DFT results

formula & symmetry & system & theory & result \\
\hline
SrMoSe$_3$ & Pm-3m, No. 221 & - & HSE06 & calculated band gap 0.00 eV \\
Ti$_3$NbC$_2$N$_2$ & R-3m, No. 166 & at 3 GPa & PET-MAD-S 1.6 (machine-learned potential) & volume 10.1 Å³ per atom \\
MoPt7 & P-6m2 & - & SevenNet-l3i5 (machine-learned potential) & elastic constant C44 61.96 GPa; Poisson's ratio (Hill average) 0.377; longitudinal speed of sound in a polycrystal 4.266 km/s; transverse speed of sound in a polycrystal 1.898 km/s; elastic Debye temperature 254.7 K \\
CCl$_2$F$_3$I & Cmce, No. 64 & - & rVV10 & volume 20.8 Å³ per atom \\